formula	space group	system	method	remark	result	measured
Fe2GaP	P2_1	-	GGA-PBE	-	density of states N(E) averaged over approximately EF ± 0.2 eV 0.773 states/eV per atom; near-EF spin polarization -72.52 %; maximum atom-resolved spin moment 1.149 μ_B	-
β-Sn3N4	P6_3/m	+1.5% axial strain along [0001] at fixed cross-section	GGA-PBE	-	calculated band gap 0.00 eV	unstrained Sn3N4 (γ, spinel, Fd-3m): band gap 1.55 eV
SrCePdO4	I4mm	on the lattice of SrCeNiO4	rVV10	doubtful	density of states N(E) averaged over approximately EF ± 0.2 eV 0.981 states/eV per atom	-
ordered HgS0.5Te0.5	P-4m2	-	SCAN	doubtful: it includes the strain energy of another functional's geometry	ΔHf -0.13 eV/atom	-
ordered ZrS1.5Se0.5	P3m1	-	PBE+D3(BJ)	-	density ρ 4.340 g/cm3; nearest-neighbor distance averaged over all atoms 2.578 Å; a 3.668 Å; unit cell dimension c 11.74 Å; average of the 6 shortest interatomic distances from the Zr site 2.590 Å	-
Ta4VC5	I4/mmm	+1% axial strain in the [100] direction	GGA-PBE	-	average volume per atom 10.9 Å³ per atom	-
RbAuC2N2	R-3	-	GGA-PBE	-	density ρ 3.394 g/cm3; nearest-neighbor distance averaged over all atoms 1.622 Å; a 8.015 Å; unit cell dimension c 26.47 Å; average of the 6 shortest interatomic distances from the Rb site 3.077 Å	-
NbTi3O8	C2/m	-3% biaxial strain in the (001) plane	GFN1-xTB (tight binding)	-	density of states N(E) averaged over approximately EF ± 0.4 eV 0.382 states/eV per atom; energy difference ΔE with respect to the unstrained lattice 12.26 meV/atom; average in-plane normal stress (+ tensile, − compressive) -7.269 GPa	-